Simulation summary

| Compound | Space group | Theory | Mean interlayer distance [Å] |
|---|---|---|---|
| monoclinic TaHfSSe3 | Cm, #8 | PBE+D3(BJ) | 6.027 |